DFT results

* 4H-SiC, Fe_i, 4H phase, charge q = 0, 2 unpaired spins: PBEsol (partly with r²SCAN force constants) + T-matrix (remark: not checked against measurements; leaves out scattering by the defect's spin or reorientation; from a small supercell, whose images affect the defect strongly; rough, as its distortion may be an artifact of one k-point) resonant frequency of phonon–defect scattering 3.1 THz